At the PBEsol ΔSCF on r²SCAN+rVV10 geometries level, an N atom (in C11H24N3Zr; bonded to 2 C and Zr; accepting an H bond from O; one of 2 alike) of reacted ZrCp(NMe2)3 (turned into C11H24N3Zr (with H from the slab, on O)) on α-cristobalite SiO2(101) surface with 4.9 single silanol groups per nm² (coverage 0.61 per nm²) (remark: not checked against measurements; other products may be lower) shows a core-level N 1s binding-energy shift (relative to N bonded to 2 C and Zr in gaseous ZrCp(NMe2)3) of 0.16 eV.